Within r²SCAN+U, Sr3ZnNiO6 (R-3c) (at 300 K) is found to have a lattice contribution to the thermal conductivity of 4.6 W/mK, an isotope-pure lattice thermal conductivity (LTC) of 4.6 W/mK, a κ_lat (grain size 100 nm) of 3.3 W/mK, a phonon thermal diffusivity Dph of 1.7 mm²/s, a constant-volume volumetric heat capacity ρc_v of 2.64 MJ/(m³ K) and an anharmonic linewidth/frequency (heat-capacity-weighted, %) of 2.4. Within r2SCAN, the Pt(4f) photoemission peak of Ni3Pt (I4/mmm, No. 139) (reference: platinum, in space group 225) is found to have an EB referred to the Fermi level of 71.74 eV, a BE shift of 0.67 eV, an initial-state term of the binding energy shift ΔEB of 0.29 eV and a BE shift due to core-hole screening of 0.38 eV. Within r²SCAN with spin–orbit coupling, holes in HgSbAs (R3m) (remark: The undoped crystal's own electrons and holes change the coefficient by 10 μV/K or more up to 10²¹ per cm³ at 300 K, up to 10²¹ at 600 K and up to 10²¹ at 900 K, and the second set's often at heavier doping and lower temperature too. Those values, of which some even have their sign reversed, hang on the overlap, and on giving electrons and holes the same relaxation time. r2SCAN can close a real gap. HSE06 gives these bands no gap) is found to have a Seebeck coefficient at 900 K and a carrier concentration of 1e+18 cm⁻³ of -48 μV/K, a Seebeck coefficient at 900 K and a carrier concentration of 1e+19 cm⁻³ of -48 μV/K, a Seebeck coefficient at 900 K and a carrier concentration of 1e+20 cm⁻³ of -46 μV/K and a Seebeck coefficient at 900 K and a carrier concentration of 1e+21 cm⁻³ of -9 μV/K. Within r2SCAN, Zn3Al2SeS5 (R3) (remark: without LO-TO splitting) is found to have a top zone-centre optical mode of 438 cm⁻¹. Within r2SCAN, Cs2Li2GeO4 (P-1) is found to have a Ge–O nearest-neighbor distance of 1.74 Å, a Li–O nearest-neighbor distance of 1.89 Å and a Cs–O nearest-neighbor distance of 2.90 Å. P-type transport in RbNaLi6Si2O8 (C2/m, No. 12) was studied in HSE06 with spin–orbit coupling (remark: The holes are so heavy that they may hop rather than move in bands, which the calculation assumes), where its Seebeck coefficient at 300 K and a carrier concentration of 1e+18 cm⁻³ equals 725 μV/K, its Seebeck coefficient at 300 K and a carrier concentration of 1e+19 cm⁻³ equals 527 μV/K, its Seebeck coefficient at 300 K and a carrier concentration of 1e+20 cm⁻³ equals 329 μV/K and its Seebeck coefficient at 300 K and a carrier concentration of 1e+21 cm⁻³ equals 133 μV/K. MgZn3Se4 (P-43m, No. 215) was studied in r2SCAN, where its Frohlich mass (hole) equals 0.78 m₀ and its Frohlich mass (electron) equals 0.15 m₀. Within r²SCAN+rVV10 and PBEsol+U, ZnMnIn4S8 (Cm, No. 8) is found to have a stiffness coefficient c44 of 27.9 GPa, a stiffness coefficient c55 of 13.7 GPa, a stiffness coefficient c66 of 12.0 GPa, a stiffness coefficient c15 of 0.9 GPa, a stiffness coefficient c25 of 1.7 GPa and a stiffness coefficient c35 of -7.9 GPa. Within r²SCAN with spin–orbit coupling, mobile electrons in LiGaRh4O8 (F-43m, No. 216) (remark: The undoped crystal's own electrons and holes change the coefficient by 10 μV/K or more up to 10¹⁸ per cm³ at 900 K, and the second set's often at heavier doping and lower temperature too. Those values hang on the gap, and on giving electrons and holes the same relaxation time. r2SCAN usually makes a gap too narrow. HSE06 gives these bands a gap of 2.67 eV) is found to have a Seebeck coefficient at 600 K and a carrier concentration of 1e+18 cm⁻³ of -608 μV/K, a Seebeck coefficient at 600 K and a carrier concentration of 1e+19 cm⁻³ of -410 μV/K, a Seebeck coefficient at 600 K and a carrier concentration of 1e+20 cm⁻³ of -220 μV/K and a Seebeck coefficient at 600 K and a carrier concentration of 1e+21 cm⁻³ of -75 μV/K. Within r²SCAN+U, FeScTeO6 (P4_2nm, No. 102) (temp. 600 K) is found to have a lattice contribution to the thermal conductivity of 6.8 W/mK, an isotope-pure lattice thermal conductivity (LTC) of 6.9 W/mK, a κ_lat (grain size 100 nm) of 5.0 W/mK, a phonon thermal diffusivity Dph of 2.0 mm²/s, a constant-volume volumetric heat capacity ρc_v of 3.35 MJ/(m³ K) and an anharmonic linewidth/frequency (heat-capacity-weighted, %) of 3.1. P-type transport in Hf2ZrN4 (Cmcm, No. 63) was studied in r²SCAN with spin–orbit coupling (remark: The undoped crystal's own electrons and holes change the coefficient by 10 μV/K or more up to 10¹⁸ per cm³ at 300 K, up to 10¹⁹ at 600 K and up to 10²⁰ at 900 K, and the second set's often at heavier doping and lower temperature too. Those values, of which some even have their sign reversed, hang on the gap, and on giving electrons and holes the same relaxation time. r2SCAN usually makes a gap too narrow. HSE06 gives these bands a gap of 0.72 eV), where its Seebeck coefficient at 300 K and a carrier concentration of 1e+18 cm⁻³ equals 454 μV/K, its Seebeck coefficient at 300 K and a carrier concentration of 1e+19 cm⁻³ equals 350 μV/K, its Seebeck coefficient at 300 K and a carrier concentration of 1e+20 cm⁻³ equals 168 μV/K and its Seebeck coefficient at 300 K and a carrier concentration of 1e+21 cm⁻³ equals 40 μV/K. Within r2SCAN, Ir2Si (Pnma, No. 62) is found to have an a-axis plasma energy of 3.5 eV, a b-axis plasma energy of 3.4 eV and a ħω_p,c of 2.9 eV. Within r2SCAN, Ta5B6 (Cmmm, No. 65) is found to have a vibrational contribution to the free energy at 50 K of 75 meV per atom, a vibrational contribution to the free energy at 100 K of 73 meV per atom, a vibrational contribution to the free energy at 200 K of 65 meV per atom, a vibrational contribution to the free energy at 298 K of 51 meV per atom, a vibrational contribution to the free energy at 600 K of -28 meV per atom and a vibrational contribution to the free energy at 1000 K of -188 meV per atom. Ca3Al2As4 (C2/c, No. 15) was studied in r2SCAN, where its electronic dielectric constant equals 8.44, its ionic dielectric constant ε_ion equals 9.24, its refractive index equals 2.91, its birefringence equals 0.149, its normal-incidence reflectivity from ε∞ equals 0.238 and its electronic polarizability equals 37.0 Å³ per formula unit. indium(I) fluoride (P4/nmm, No. 129) was studied in r²SCAN with spin–orbit coupling (remark: The undoped crystal's own electrons and holes change the coefficient by 10 μV/K or more up to 10²¹ per cm³ at 300 K, up to 10²¹ at 600 K and up to 10²¹ at 900 K, and the second set's often at heavier doping and lower temperature too. Those values, of which some even have their sign reversed, hang on the overlap, and on giving electrons and holes the same relaxation time. r2SCAN can close a real gap. HSE06 gives these bands no gap), where its undoped electrical conductivity over relaxation time along the a axis at 300 K equals 120 ×10¹⁸ per Ω m s, its undoped electrical conductivity over relaxation time along the a axis at 600 K equals 120 ×10¹⁸ per Ω m s, its undoped electrical conductivity over relaxation time along the a axis at 900 K equals 130 ×10¹⁸ per Ω m s, its c-axis electrical conductivity per relaxation time σ/τ of the undoped material at 300 K equals 71 ×10¹⁸ per Ω m s, its c-axis electrical conductivity per relaxation time σ/τ of the undoped material at 600 K equals 72 ×10¹⁸ per Ω m s and its c-axis electrical conductivity per relaxation time σ/τ of the undoped material at 900 K equals 72 ×10¹⁸ per Ω m s. MnInAlTe4 (I-4, No. 82) (temp. 300 K) was studied in r²SCAN+rVV10, where its frequency at which the normalised accumulated lattice thermal conductivity reaches 50% equals 28 cm⁻¹ and its frequency at which the normalised accumulated lattice thermal conductivity reaches 90% equals 55 cm⁻¹. Within r2SCAN, Rb2PbO3 (Cmc2_1, No. 36) (remark: signs depend on the cell's orientation) is found to have an electro-optic coefficient r23 of 3.04 pm/V, an electro-optic coefficient r42 of 2.47 pm/V, an electro-optic coefficient r51 of -1.83 pm/V, an electro-optic coefficient r13 of -1.42 pm/V and an electro-optic coefficient r33 of -1.41 pm/V. Mobile electrons in cubic silver metaniobate was studied in r²SCAN with spin–orbit coupling, where its Seebeck coefficient at 600 K and a carrier concentration of 1e+18 cm⁻³ equals -675 μV/K, its Seebeck coefficient at 600 K and a carrier concentration of 1e+19 cm⁻³ equals -477 μV/K, its Seebeck coefficient at 600 K and a carrier concentration of 1e+20 cm⁻³ equals -283 μV/K and its Seebeck coefficient at 600 K and a carrier concentration of 1e+21 cm⁻³ equals -109 μV/K. P-type transport in Sr5Ca3Si4 (Pm, No. 6) was studied in r²SCAN with spin–orbit coupling (remark: The undoped crystal's own electrons and holes change the coefficient by 10 μV/K or more up to 10¹⁸ per cm³ at 600 K and up to 10¹⁹ at 900 K, and the second set's often at heavier doping and lower temperature too. Those values, of which some even have their sign reversed, hang on the gap, and on giving electrons and holes the same relaxation time. r2SCAN usually makes a gap too narrow. HSE06 gives these bands a gap of 0.84 eV), where its Seebeck coefficient at 900 K and a carrier concentration of 1e+18 cm⁻³ equals -211 μV/K, its Seebeck coefficient at 900 K and a carrier concentration of 1e+19 cm⁻³ equals 325 μV/K, its Seebeck coefficient at 900 K and a carrier concentration of 1e+20 cm⁻³ equals 329 μV/K and its Seebeck coefficient at 900 K and a carrier concentration of 1e+21 cm⁻³ equals 146 μV/K. Within r²SCAN+rVV10 and r²SCAN, Ba2ZnP2 (Ibam, No. 72) is found to have a band center of the strongest IR absorption of 195 cm⁻¹, an integrated molar absorption coefficient of the strongest IR band of 978 km/mol, a total integrated IR intensity of 2715 km/mol and a highest polar longitudinal optical phonon frequency of 283 cm⁻¹. CaGeSiO5 (C2/c, No. 15) (temp. 600 K) was studied in r2SCAN, where its lattice contribution to the thermal conductivity equals 3.9 W/mK, its isotope-pure lattice thermal conductivity (LTC) equals 3.9 W/mK, its κ_lat (grain size 100 nm) equals 3.2 W/mK, its phonon thermal diffusivity Dph equals 1.1 mm²/s, its constant-volume volumetric heat capacity ρc_v equals 3.40 MJ/(m³ K) and its anharmonic linewidth/frequency (heat-capacity-weighted, %) equals 3.6. Within r²SCAN+rVV10, In2TeSe2 (I4_1md, No. 109) is found to have a convex hull distance ΔE_hull of 9 meV per atom, a cohesive energy Ec of 3.22 eV/atom, a volumetric mass density of 5.05 g/cm3 and a heat of formation with spin-orbit effects included of -0.579 eV/atom. Within PBEsol with spin–orbit coupling, TiW3 (P4/mmm, No. 123) is found to have an electrical resistivity along the a axis at 300 K of 9.5 μΩ-cm and a ρc(300 K) of 9.8 μΩ-cm. Within r2SCAN, Y2SiO4(CO3) (P-1, No. 2) (temp. 600 K) is found to have a frequency at which the normalised accumulated lattice thermal conductivity reaches 50% of 70 cm⁻¹ and a frequency at which the normalised accumulated lattice thermal conductivity reaches 90% of 242 cm⁻¹.